DFT results

Calculations on Hf3Au4 (I4/mmm) with DFT (r2SCAN) yield a Hf 5d partial density of states at the Fermi level per eV per Hf atom of 0.51 and an Au 5d partial density of states at the Fermi level per eV per Au atom of 0.048. With DFT (r2SCAN), we obtain for Sr3Ni4Si4 (Immm) a Sr 4d partial density of states at the Fermi level per eV per Sr atom of 0.35, a Ni 3d partial density of states at the Fermi level per eV per Ni atom of 0.56 and a Si 3p partial density of states at the Fermi level per eV per Si atom of 0.51. Calculations on ScZr3Sn2 (P-4m2) with DFT (r2SCAN) yield a Sc 3d partial density of states at the Fermi level per eV per Sc atom of 0.41, a Zr 4d partial density of states at the Fermi level per eV per Zr atom of 0.75, a Sn 5s partial density of states at the Fermi level per eV per Sn atom of 0.004 and a Sn 5p partial density of states at the Fermi level per eV per Sn atom of 0.096. Calculations on Ca2YAu (P4mm, #99) with DFT (r2SCAN) yield a Ca 3d partial density of states at the Fermi level per eV per Ca atom of 0.49, an Y 4d partial density of states at the Fermi level per eV per Y atom of 0.93 and an Au 5d partial density of states at the Fermi level per eV per Au atom of 0.079. With DFT (r2SCAN), we obtain for AgAu6Bi (P4/mmm, #123) an Ag 4d partial density of states at the Fermi level per eV per Ag atom of 0.051, an Au 5d partial density of states at the Fermi level per eV per Au atom of 0.086, a Bi 6s partial density of states at the Fermi level per eV per Bi atom of 0.023 and a Bi 6p partial density of states at the Fermi level per eV per Bi atom of 0.60. Calculations on Ba2Ni9B6 (R-3c) with DFT (r2SCAN) yield a Ba 5d partial density of states at the Fermi level per eV per Ba atom of 0.079, a Ni 3d partial density of states at the Fermi level per eV per Ni atom of 0.42 and a B 2p partial density of states at the Fermi level per eV per B atom of 0.30. Calculations on Hf3Zr2Pt3 (P6_3/mcm, #193) with DFT (r2SCAN) yield a Hf 5d partial density of states at the Fermi level per eV per Hf atom of 0.58, a Zr 4d partial density of states at the Fermi level per eV per Zr atom of 0.97 and a Pt 5d partial density of states at the Fermi level per eV per Pt atom of 0.18. With DFT (r2SCAN), we obtain for Sr2Ag3Ga2 (Cmcm, #63) a Sr 4d partial density of states at the Fermi level per eV per Sr atom of 0.50, an Ag 4d partial density of states at the Fermi level per eV per Ag atom of 0.040, a Ga 4s partial density of states at the Fermi level per eV per Ga atom of 0.059 and a Ga 4p partial density of states at the Fermi level per eV per Ga atom of 0.46. Calculations on MgPd6Ga5 (Cmmm, #65) with DFT (r2SCAN) yield a Pd 4d partial density of states at the Fermi level per eV per Pd atom of 0.23, a Ga 4s partial density of states at the Fermi level per eV per Ga atom of 0.094 and a Ga 4p partial density of states at the Fermi level per eV per Ga atom of 0.33. With DFT (r2SCAN), we obtain for Nb2AuC (R-3m, #166) a Nb 4d partial density of states at the Fermi level per eV per Nb atom of 0.76, an Au 5d partial density of states at the Fermi level per eV per Au atom of 0.11 and a C 2p partial density of states at the Fermi level per eV per C atom of 0.10. With r2SCAN+rVV10, we obtain for SrPdBi (P6_3/mmc, #194) a Sr 4d partial density of states at the Fermi level per eV per Sr atom of 0.51, a Pd 4d partial density of states at the Fermi level per eV per Pd atom of 0.74, a Bi 6s partial density of states at the Fermi level per eV per Bi atom of 0.020 and a Bi 6p partial density of states at the Fermi level per eV per Bi atom of 1.33. Calculations on Ca2YZn4Ge4 (Immm, #71) with DFT (r2SCAN) yield a Ca 3d partial density of states at the Fermi level per eV per Ca atom of 0.35, an Y 4d partial density of states at the Fermi level per eV per Y atom of 0.92, a Zn 3d partial density of states at the Fermi level per eV per Zn atom of 0.013, a Ge 4s partial density of states at the Fermi level per eV per Ge atom of 0.015 and a Ge 4p partial density of states at the Fermi level per eV per Ge atom of 0.23. Calculations on YNiGa2 (Cmcm) with DFT (r2SCAN) yield an Y 4d partial density of states at the Fermi level per eV per Y atom of 0.53, a Ni 3d partial density of states at the Fermi level per eV per Ni atom of 0.29, a Ga 4s partial density of states at the Fermi level per eV per Ga atom of 0.019 and a Ga 4p partial density of states at the Fermi level per eV per Ga atom of 0.23. Calculations on Ti11Ni4Ga9 (Cmmm, #65) with DFT (r2SCAN) yield a Ti 3d partial density of states at the Fermi level per eV per Ti atom of 0.71, a Ni 3d partial density of states at the Fermi level per eV per Ni atom of 0.38, a Ga 4s partial density of states at the Fermi level per eV per Ga atom of 0.013 and a Ga 4p partial density of states at the Fermi level per eV per Ga atom of 0.13. With DFT (r2SCAN), we obtain for ordered Zr0.5Ti0.5W2 (F-43m, #216) a Zr 4d partial density of states at the Fermi level per eV per Zr atom of 0.26, a Ti 3d partial density of states at the Fermi level per eV per Ti atom of 0.40 and a W 5d partial density of states at the Fermi level per eV per W atom of 0.33. With DFT (r2SCAN), we obtain for LaMgCd2 (Fm-3m, #225) a La 5d partial density of states at the Fermi level per eV per La atom of 0.76, a La 4f partial density of states at the Fermi level per eV per La atom of 0.12 and a Cd 4d partial density of states at the Fermi level per eV per Cd atom of 0.008. Calculations on Sr2Rh3Ga (R-3m, #166) with DFT (r2SCAN) yield a Sr 4d partial density of states at the Fermi level per eV per Sr atom of 0.14, a Rh 4d partial density of states at the Fermi level per eV per Rh atom of 0.51, a Ga 4s partial density of states at the Fermi level per eV per Ga atom of 0.028 and a Ga 4p partial density of states at the Fermi level per eV per Ga atom of 0.34. Calculations on Ni3ZnGa3 (R-3m, #166) with DFT (r2SCAN) yield a Ni 3d partial density of states at the Fermi level per eV per Ni atom of 0.60, a Zn 3d partial density of states at the Fermi level per eV per Zn atom of 0.015, a Ga 4s partial density of states at the Fermi level per eV per Ga atom of 0.057 and a Ga 4p partial density of states at the Fermi level per eV per Ga atom of 0.37. With DFT (r2SCAN), we obtain for Sc4RhGa3 (Pmm2) a Sc 3d partial density of states at the Fermi level per eV per Sc atom of 0.77, a Rh 4d partial density of states at the Fermi level per eV per Rh atom of 0.32, a Ga 4s partial density of states at the Fermi level per eV per Ga atom of 0.019 and a Ga 4p partial density of states at the Fermi level per eV per Ga atom of 0.33. Calculations on Y3Pt4In4 (Immm, #71) with DFT (r2SCAN) yield an Y 4d partial density of states at the Fermi level per eV per Y atom of 0.75, a Pt 5d partial density of states at the Fermi level per eV per Pt atom of 0.18, an In 5s partial density of states at the Fermi level per eV per In atom of 0.051 and an In 5p partial density of states at the Fermi level per eV per In atom of 0.41. Calculations on Mn3Fe (Amm2, #38) with DFT (r2SCAN) yield a Mn 3d partial density of states at the Fermi level per eV per Mn atom of 0.68 and a Fe 3d partial density of states at the Fermi level per eV per Fe atom of 1.07. With DFT (r2SCAN), we obtain for YMn9Si2 (I4_1/amd, #141) an Y 4d partial density of states at the Fermi level per eV per Y atom of 0.80, a Mn 3d partial density of states at the Fermi level per eV per Mn atom of 0.58 and a Si 3p partial density of states at the Fermi level per eV per Si atom of 0.12. With DFT (r2SCAN), we obtain for MnPd15Sb4 (P4/mmm, #123) a Mn 3d partial density of states at the Fermi level per eV per Mn atom of 0.091, a Pd 4d partial density of states at the Fermi level per eV per Pd atom of 0.29, a Sb 5s partial density of states at the Fermi level per eV per Sb atom of 0.041 and a Sb 5p partial density of states at the Fermi level per eV per Sb atom of 0.55. With DFT (r2SCAN), we obtain for NiAu5Zn4 (P4/mmm, #123) a Ni 3d partial density of states at the Fermi level per eV per Ni atom of 1.07, an Au 5d partial density of states at the Fermi level per eV per Au atom of 0.066 and a Zn 3d partial density of states at the Fermi level per eV per Zn atom of 0.005. With DFT (r2SCAN), we obtain for SrPd5Si2 (Immm) a Sr 4d partial density of states at the Fermi level per eV per Sr atom of 0.35, a Pd 4d partial density of states at the Fermi level per eV per Pd atom of 0.24 and a Si 3p partial density of states at the Fermi level per eV per Si atom of 0.49. With DFT (r2SCAN), we obtain for Y4ZnTe (Pnma) an Y 4d partial density of states at the Fermi level per eV per Y atom of 0.98, a Zn 3d partial density of states at the Fermi level per eV per Zn atom of 0.010, a Te 5s partial density of states at the Fermi level per eV per Te atom of 0.008 and a Te 5p partial density of states at the Fermi level per eV per Te atom of 0.048. Calculations on V5W5Si6 (Cm) with DFT (r2SCAN) yield a V 3d partial density of states at the Fermi level per eV per V atom of 1.14, a W 5d partial density of states at the Fermi level per eV per W atom of 0.64 and a Si 3p partial density of states at the Fermi level per eV per Si atom of 0.093. Calculations on Pt12Si5 (P4/n, #85) with DFT (r2SCAN) yield a Pt 5d partial density of states at the Fermi level per eV per Pt atom of 0.28 and a Si 3p partial density of states at the Fermi level per eV per Si atom of 0.21. Calculations on YbPdSn (P-62m, #189) with DFT (r2SCAN) yield an Yb 5d partial density of states at the Fermi level per eV per Yb atom of 0.52, an Yb 4f partial density of states at the Fermi level per eV per Yb atom of 1.74, a Pd 4d partial density of states at the Fermi level per eV per Pd atom of 0.18, a Sn 5s partial density of states at the Fermi level per eV per Sn atom of 0.026 and a Sn 5p partial density of states at the Fermi level per eV per Sn atom of 0.62. Calculations on La2RuP (Amm2, #38) with DFT (r2SCAN) yield a La 5d partial density of states at the Fermi level per eV per La atom of 0.63, a La 4f partial density of states at the Fermi level per eV per La atom of 0.095, a Ru 4d partial density of states at the Fermi level per eV per Ru atom of 0.78 and a P 3p partial density of states at the Fermi level per eV per P atom of 0.23. With DFT (r2SCAN), we obtain for Hf3Ta2Ge3 (P6_3/mcm, #193) a Hf 5d partial density of states at the Fermi level per eV per Hf atom of 0.68, a Ta 5d partial density of states at the Fermi level per eV per Ta atom of 0.77, a Ge 4s partial density of states at the Fermi level per eV per Ge atom of 0.015 and a Ge 4p partial density of states at the Fermi level per eV per Ge atom of 0.062. With DFT (r2SCAN), we obtain for Pa7Tl (Fm-3m) a Pa 6d partial density of states at the Fermi level per eV per Pa atom of 0.51, a Pa 5f partial density of states at the Fermi level per eV per Pa atom of 1.21, a Tl 6s partial density of states at the Fermi level per eV per Tl atom of 0.012 and a Tl 6p partial density of states at the Fermi level per eV per Tl atom of 0.37.